crystal	space group	system	functional	energy relative to the unstrained cell [meV/atom]	uniaxial stress, positive in tension [GPa]
TiGeSi2N4O2	#1	uniaxially strained by +2.4% along [010]	MACE-MPA-0 (machine-learned potential)	3.547	3.541